Simulation summary

At the r²SCAN+U level, La3VO6 in Cmc21, no. 36 shows a computed energy band gap of 1.38 eV.
According to DFT-r2SCAN, the (100) facet of Zn2MnPd2O8 in C2/m, no. 12 (Zn termination above 4 O) has a sphere-integrated magnetisation of the outermost manganese atoms of 2.50 μ_B.
At the r²SCAN+rVV10 level, the (110) facet of ordered SnTe0.2Se0.8 in I4, no. 79 (a half layer of SnTe termination above SnSe) shows an E_surf of 0.38 J/m^2.
According to r²SCAN+rVV10 with HSE06 band edges, Li at the B position in hexagonal BN has a ZPL position for electron capture by a center of charge 0 of 2.90 eV, a lattice reorganization energy λ (e⁻ capture, initial q = 0) of 0.49 eV, a mean phonon energy ħω for electron capture at q = 0 of 116 meV, a classical barrier for nonradiative electron capture in the 0 charge state of 2.98 eV, a PL band maximum ħω_max for radiative capture of a CBM electron in charge state 0 of 2.41 eV and a full width at half maximum of the emission band at 300 K for electron capture at charge 0 of 0.57 eV.
According to DFT-r2SCAN, the (11-1) facet of dolerophanite (Cu2O(SO4)) (a half layer of Cu termination above O, O, S and CuO2, from the bulk band edges) has a CBM depth below vacuum of 5.75 eV.
According to DFT-HSE06, a complex of C at the O position and Nb at the Hf position in monoclinic HfO2 in P21/c, no. 14 has a binding energy Eb for EF at midgap (positive if bound) of 1.29 eV, a binding energy Eb for EF at the CBM (positive if bound) of -0.47 eV and a binding energy Eb for neutral pair from neutral constituents (positive if bound) of 2.11 eV.
At the DFT-r2SCAN level, the (101) facet of CaPt2Si2 in P4/nmm, no. 129 (a half layer of Ca termination above PtSi) shows a directionally averaged tensile surface stress of 1.4 N/m.
According to DFT-r2SCAN, a self-localized electron in FeAs4 in C2221, no. 20 (remark: no self-trapped carrier was found) has a trapping energy E_trap of 0.00 eV.